Computed values

According to HSE06, a substitutional F dopant (F_C) in diamond (C) (charge -2, spin 1/2, about Cs symmetry, nucleus: C with 3 C at 1.46 to 1.48 Å, with the most spin) has an isotropic ¹³C hyperfine coupling constant of 169 MHz, a ¹³C anisotropic hyperfine parameter b (A∥ = a + 2b) of 69.0 MHz, an atomic spin population (Voronoi partitioning) of 0.578 electrons, a s-orbital spin population in the atom's PAW sphere of 0.035 electrons and a net p-electron spin within the atom's projector augmented-wave sphere of 0.376 electrons. According to HSE06, the vacancy–F complex (V_C–F_C) in 4H-SiC [P6_3mc] (4H polytype, charge +2, spin 1/2, on the quasi-cubic site of C and the quasi-cubic site of C, about C1 symmetry, nucleus: C with 4 Si at 1.87 to 2.04 Å, 3.4 Å from the atom with the most spin, mean of 2 alike) has an isotropic ¹³C hyperfine coupling constant of 36.6 MHz, a ¹³C anisotropic hyperfine parameter b (A∥ = a + 2b) of 4.20 MHz, an atomic spin population (Voronoi partitioning) of 0.045 electrons, a s-orbital spin population in the atom's PAW sphere of 0.006 electrons and a net p-electron spin within the atom's projector augmented-wave sphere of 0.024 electrons.